Calculated properties

## hydroxylated α-cristobalite SiO₂(101) with 4.9 single silanols per nm², reaction O-La(iPrCp)2* + O3 → O-La(iPrCp)(iPrCpO3)* (oxidant's insertion; following O-H* + La(iPrCp)3 → O-La(iPrCp)2* + iPrCpH; the grafted La is bonded to two O and two OH of the surface), lateral cell area of 1.63 nm²
transition-state theory on HSE06-D3(BJ)//r2SCAN+rVV10 results
remark: not checked against measurements; a barrierless path may exist; a higher saddle may lie on the way; its electronic state is in doubt; one determinant describes ozone poorly; the reference surface relaxed to a lower form
log10 of the rate of crossing the barrier in s⁻¹ (from the gas at 1 Torr, per free site, 100 °C): -4.6
log10 of the rate of crossing the barrier in s⁻¹ (from the gas at 1 Torr, per free site, 200 °C): -3.4
log10 of the rate of crossing the barrier in s⁻¹ (from the gas at 1 Torr, per free site, 300 °C): -2.5
log10 of the rate of crossing the barrier in s⁻¹ (from the gas at 1 Torr, per free site, 400 °C): -1.9